When As1 Ca2 Mg1 Sb1 (Cmc21) is calculated with PET-OMAD-S+D3(BJ) (machine-learned potential), the volume is 25.7 A^3/atom.
When Ba1 Pd2 Zn2 (Fmmm) is calculated with HSE06, the volume is 21.5 A^3/atom.
When Co4 Fe1 Ni4 (I4/mmm) is calculated with r2SCAN, the volume is 10.7 A^3/atom.
When Ta5Nb3N12 (Pm) is calculated with r2SCAN, the volume is 10.0 A^3/atom.
We ran r2SCAN on Zn3Cd3Sn5GeAs12 (P1) and found that its volume is 26.3 A^3/atom.
When B1 Ge2 Mn6 (P-62m) is calculated with PBEsol, the volume is 11.1 A^3/atom.
When Cl5 Cs2 Ni1 (I4mm) is calculated with SOGGA, the volume is 31.2 A^3/atom.
When Ag1 Pb4 (Ccce) is calculated with PET-OMAD-S (machine-learned potential), the volume is 28.5 A^3/atom.